Calculated properties

Cs$_{2}$Tl$_{3}$Br$_{5}$ (C2/m) by r2SCAN+rVV10 → computed SOC-corrected minimum direct gap 2.85 eV
Au$_{5}$Al (Cmmm) by r2SCAN → free-carrier plasma energy without interband screening 7.37 eV, minimum unscreened plasma energy over polarizations 6.60 eV, plasmonic FOM (−Re ε/Im ε) at 633 nm 1.1, solar absorptance at zero transmittance 24 %, visible light transmittance of a 10 nm film 39 %, energy width ΔE of the hyperbolic window 0.00 eV